Computed values

Crystal  Space group  Functional  Remark  Vickers hardness H_V from an empirical formula [GPa]  Longitudinal sound velocity v_l (polycrystalline) [km/s]  v_t (polycrystal) [km/s]  Elastic Debye temperature θ_D [K]  experiment
cubic ordered GaSb₀.₂₅As₀.₇₅  P4̄3m, #215  GFN1-xTB (tight binding)  -  3.806  4.205  2.219  251.4  -
Si  -  PET-MAD-S 1.6 (machine-learned potential)  -  8.457  8.355  4.923  596.6  Knoop hardness 1150 kgf/mm², or 11.28 GPa (cubic, 298 K), longitudinal speed of sound 9.1 km/s, transverse speed of sound 5.84 km/s (approximate, anisotropic), Debye temperature 645 K (cubic, single crystal)
InSb  -  LAK  doubtful  3.175  3.569  2.009  198.4  Vickers hardness 2.2 GPa (sphalerite, 50 g load), longitudinal speed of sound 3.8 km/s, transverse speed of sound 1.91 km/s (293 K), Debye temperature 204 K (zincblende, 250 K, calorimetric, specific heat)
Ge  -  GFN1-xTB (tight binding)  -  5.105  4.812  2.615  299.5  microindentation hardness 800 kgf/mm² (single crystal), longitudinal speed of sound 5.4 km/s (low frequency), transverse speed of sound 3.18 km/s (298 K, quasi-isotropic), Debye temperature 370 K (diamond)